- (111)-oriented K2Pt surface (space group Fm-3m), film thickness 8.6 Å: GW (G₀W₀@r²SCAN) theoretical VBM–CBM gap 2.57 eV
- (001)-oriented FrSnTe3 surface (space group P-1), film thickness 7.1 Å: r2SCAN E_vac − E_CBM 3.18 eV
- BaSO4 (space group Pnma), (100) surface, 13.3 Å film: PBEsol E_vac − E_CBM 0.67 eV
- (010)-oriented ordered In0.2Ga0.2Al0.6Sb surface (space group Imm2), film thickness 4.4 Å: r2SCAN E_vac − E_CBM 3.82 eV
- ZrAu2, (110) thin film, approximately 10 Å thick, with Cd on the outermost Au sites: PBEsol mean nearest-neighbour (NN) spacing 2.819 angstrom, out-of-plane distance between the outermost atoms 8.443 angstrom, substituent–host nearest-neighbor distance in the film 2.970 angstrom
- SrVCoP2 (space group I-4m2): WC theoretical VBM–CBM gap 0.00 eV
- ZrRuCoGa (space group F-43m), neutral Zr-on-Ga antisite, 32-atom cell: rMS-RPBEl near-Fermi-level density of states (DOS, window half-width ≈ 0.4 eV) 0.406 states/eV per atom
- Hf3Zr2TiAg6 (space group Cmm2): PBEsol mean atomic volume 18.6 Å^3/atom
- (110)-oriented CrMn2C surface (space group Cmcm), film thickness 5.1 Å: PBEsol (remark: doubtful) E_vac − EF 4.24 eV
- (110)-oriented Sc4FeGa surface (space group C2/c), film thickness 12.5 Å: r2SCAN near-Fermi-level density of states (DOS, window half-width ≈ 0.2 eV) 0.991 states/eV per atom
- Nb6Zn7 (space group R-3m), substitutional gallium impurity at the zinc site (6-fold site), on 1 of 28 sublattice sites: r²SCAN+D3(BJ)+SOC (remark: doubtful: it includes the strain energy of another functional's geometry) ΔE_sub -0.61 eV
- (110)-oriented TaW2Mo surface (space group Fm-3m), film thickness 4.5 Å: r²SCAN+SOC surface formation energy 3.16 J/m^2